Simulation summary

compound  space group  case  theory  result
PtCuAl4  P4/mmm  -  PBEsol  lowest optical phonon frequency at Γ (imaginary shown as negative) 128.8 cm⁻¹
Hf₂CN  P4/mmm, tetragonal  (110) facet, 6.9 Å thick layer  PBE  N(E) within ~0.2 eV of EF 0.239 states/eV per atom
Mo  -  (111) thin film, around 13 Å in thickness  PBE  N(E) within ~0.2 eV of EF 0.858 states/eV per atom
Ga₄AlAs₅  Imm2, orthorhombic  -  optB88-vdW  volume 24 Å3/atom
ScAlN₂  R-3m, rhombohedral  (11-20) facet, 6.0 Å thick layer  PBEsol  surface energy γ 2.7 J m-2
Sn₃Ge₂Si  P3m1, trigonal  -  PBEsol  a-axis lattice constant 4.270 angstrom; c lattice constant 10.66 angstrom; crystallographic density Dx 5.222 g/cm3; mean nearest-neighbour distance 2.576 angstrom; shortest distance between non-H atoms 2.470 angstrom
TiVMnCo  P4mm  (110) surface, 6.2 Å film  PBE  electron work function 4.4 eV
MoSi2-type Au₂Al  -  (110) facet, 4.7 Å thick layer  PBE  electron work function 4.8 eV